Calculated properties

BaU2O6 (Fm-3m); r2SCAN+U; net magnetization: 0.00 μ_B/atom